Simulation summary

## VWGe (P4/nmm)
vdW-DF2 results
remark: doubtful: it includes the strain energy of another functional's geometry
enthalpy of formation: 0.3 eV per atom

## SbSeO (I4/mmm)
PBEsol results
enthalpy of formation: -0.7 eV per atom

## ordered CuCl₀.₅I₀.₂₅Br₀.₂₅ (No. 82)
PET-OMAD-S+D3(BJ) (machine-learned potential) results
enthalpy of formation: -0.3 eV per atom

## BiCaBaBr (No. 166)
SevenNet-0 (machine-learned potential) results
enthalpy of formation: -1.4 eV per atom

## Al₂Ni₃Y (No. 65)
BLYP results
remark: doubtful: it includes the strain energy of another functional's geometry
enthalpy of formation: -0.6 eV per atom

## Ta₂Lu₃Y₃O₁₄ (No. 5)
PBEsol results
enthalpy of formation: -3.5 eV per atom

## PS₂ (No. 164)
r2SCAN+D3(BJ) results
enthalpy of formation: -0.1 eV per atom

## MnHfSb (No. 129)
N12 results
enthalpy of formation: -0.5 eV per atom

## Al₄PtSc₂Si₂ (No. 139)
SevenNet-0 (machine-learned potential) results
enthalpy of formation: -0.7 eV per atom

## SnPdCuAu (No. 40)
vdW-DF-cx results
remark: doubtful: it includes the strain energy of another functional's geometry
enthalpy of formation: -0.2 eV per atom

## TlDySe₂ (No. 166)
MACE-MPA-0 (machine-learned potential) results
enthalpy of formation: -1.4 eV per atom

## AuAg₃La₂ (No. 25)
r2SCAN+rVV10 results
enthalpy of formation: -0.4 eV per atom

## PtNbTiSi₃ (No. 38)
r2SCAN results
enthalpy of formation: -0.5 eV per atom

## Ir₄NbMg₃ (No. 139)
HSE06 results
remark: doubtful: it includes the strain energy of another functional's geometry
enthalpy of formation: -0.6 eV per atom

## TaMoSeTe₃ (No. 156)
LDA results
remark: doubtful: it includes the strain energy of another functional's geometry
enthalpy of formation: -0.3 eV per atom

## Cu3IrGa8 (Pm-3m)
PBEsol results
enthalpy of formation: -0.2 eV per atom

## Sn₃In₃Cu₄Sb₂ (No. 160)
PBEsol results
enthalpy of formation: 0.0 eV per atom

## Sc5RuPd4 (P4/mmm)
PBEsol results
enthalpy of formation: -0.9 eV per atom

## VWHfTe₆ (No. 156)
rev-vdW-DF2 results
enthalpy of formation: -0.3 eV per atom

## BiCdCsBr₆ (No. 163)
PET-MAD-S 1.6 (machine-learned potential) results
enthalpy of formation: -1.3 eV per atom

## NaInAs (C2/m)
PET-MAD-S 1.6 (machine-learned potential) results
enthalpy of formation: -0.5 eV per atom

## Al₃PO₇ (No. 160)
PBEsol results
enthalpy of formation: -2.9 eV per atom

## CrLaH₆ (No. 166)
PBEsol results
enthalpy of formation: -0.2 eV per atom

## Sn2SSe, sheet
WC results
remark: doubtful: it includes the strain energy of another functional's geometry
enthalpy of formation: -0.4 eV per atom

## Al₄In₂N₃Sb₃ (No. 8)
PBEsol results
enthalpy of formation: -0.4 eV per atom

## ordered Al₂Si₁.₅Ge₀.₅O₇ (No. 166)
PBEsol results
enthalpy of formation: -2.6 eV per atom

## TiBa₂O₂S₂ (No. 11)
PBEsol results
enthalpy of formation: -2.5 eV per atom

## ordered Sr₀.₅Ca₀.₅CuAl₃ (No. 38)
HSE06 results
enthalpy of formation: -0.3 eV per atom

## Ti3WCN2 (Imm2)
PET-OMAD-S (machine-learned potential) results
enthalpy of formation: -1.3 eV per atom

## Mn6C (P-31m)
RPA@r2SCAN results
remark: doubtful: it includes the strain energy of another functional's geometry
enthalpy of formation: 0.0 eV per atom

## Al₃Rh₄W (No. 139)
HSE06 results
remark: doubtful: it includes the strain energy of another functional's geometry
enthalpy of formation: -0.8 eV per atom

## Ir₂PtCoSi₄ (No. 6)
LDA results
enthalpy of formation: -0.7 eV per atom